{"compound": "hydroxylated monoclinic HfO2(001), with 7.6 bridging OH per nm²", "system": "F atom (bonded to N; one of 3 alike) of intact adsorbed NF3, coverage 0.95 per nm²", "method": "r2SCAN ΔSCF on r2SCAN+rVV10 geometries", "remark": "not checked against measurements; at best metastable, as a reacted form is lower; less sure, as electrons probably drifted into a level that the hole pulls down", "F 1s binding energy shift relative to F bonded to N in gas-phase NF3 [eV]": -1.21, "final-state relaxation contribution to the F 1s chemical shift from fluorine bonded to nitrogen in the free NF3 molecule [eV]": -1.83}
{"compound": "A-La2O3", "system": "substitutional aluminum on the lanthanum site adjacent to substitutional fluorine on the oxygen site, charge +1, on the O site with 6 La at 2.73 Å, atom: F with 5 La at 2.56 to 2.88 Å and 6 O at 2.95 to 3.21 Å, part of the defect", "method": "PBEsol ΔSCF on r2SCAN geometries", "remark": "such values missed their lab check, which had only other elements", "F 1s core-level binding energy shift relative to substitutional F on the O site in charge state +1 [eV]": -0.31}